Computed values

the Ba-Sr-Ag compound BaSr$_2$Ag$_4$ (Immm) was studied in HSE06 hybrid DFT, where its ΔH$_f$ equals -0.3 eV/atom. Within DFT-LDA, C2 Si5 Sn1 (Pmm2) (remark: doubtful: it includes the strain energy of another functional's geometry) is found to have a ΔH$_f$ of 0.4 eV/atom. Within PBEsol+U, the Gd-Al compound Gd$_3$Al (P4mm) (remark: not the ground state) is found to have a net magnetization of 0.0 μ_B/atom. Within HSE06 hybrid DFT, Na2 P1 Te4 Tl1 (I$\bar{4}$2m) is found to have a calculated band gap of 1.4 eV. AuSi4Sb2 (C2/m) (+2% biaxial strain in the (001) plane, other dimensions held) was studied in r2SCAN meta-GGA, where its calculated band gap equals 0.0 eV. titanium molybdenum tantalum selenide (TiMoTaSe$_6$) (P3m1) was studied in DFT-LDA, where its calculated band gap equals 0.0 eV. vanadium manganese silicide (VMn$_2$Si) (P4/mmm) was studied in DFT (PBEsol), where its volume per atom equals 11 Å³ per atom. S4 Te2 Zr3 (P3m1) was studied in MS0, where its calculated band gap equals 0.0 eV. Within r2SCAN+D3(BJ), titanium ditelluride (P6$_3$/mmc) is found to have a ρ of 6.031 g cm⁻³, an average nearest-neighbor distance of 2.786 Å, a unit-cell parameter a of 3.749 Å, a unit cell dimension c of 13.71 Å and a shortest interatomic distance involving Ti of 2.786 Å. When TiTe2 (P-3m1) is measured, the density is 6.24 g/cm³. H1 O1 Se1 Yb1 (P2$_1$/m) was studied in DFT (PBEsol), where its lowest optical phonon frequency at Γ (imaginary shown as negative) equals 71.73 cm-1, its mean high-frequency relative permittivity equals 5.723 and its static refractive index n(0) averaged over directions equals 2.392. copper gallium aluminum telluride (CuGa$_4$AlTe$_8$) (P$\bar{4}$2m) (+3% uniaxial strain along [001]) was studied in Hartree-Fock, where its median optical excitation energy equals 10.20 eV. the Zr-Cu-Zn compound Zr$_6$CuZn (Pm$\bar{3}$) was studied in PET-OMat-S (machine-learned potential), where its ΔH$_f$ equals -0.1 eV/atom. Within PET-OMAD-S (machine-learned potential), Hg2 S2 Se1 Zn1 (C2) is found to have a ΔH$_f$ of -0.3 eV/atom. Within HSE06 hybrid DFT, the Ti-Au-Ag compound TiAu$_2$Ag$_6$ (C2/m) is found to have a density of states within about 0.2 eV of the Fermi energy of 0.343 states/eV per atom. the Hf-Fe compound HfFe$_5$ (F$\bar{4}$3m) (+2% biaxial strain in the (001) plane) was studied in HSE06 hybrid DFT, where its net magnetization equals 2.0 μ_B/atom. LiSnH (P21/m) was studied in r2SCAN meta-GGA, where its ΔH$_f$ equals -0.1 eV/atom.